{"compound": "W5NiIr4", "space_group": "Pmma", "system": "gap: HSE06", "method": "Meep, on r²SCAN", "mask's difference in best focus between two pitches [nm]": 10.2, "contrast of the mask's dense lines [%]": 91.7}
{"compound": "Cs7Ag4", "space_group": "C2/m", "method": "DFT-r2SCAN", "density [g/cm³]": 2.49, "energy above competing phases [meV/atom]": 25, "cohesive energy [eV/atom]": 1.45, "states at Fermi level [per eV per atom]": 0.71}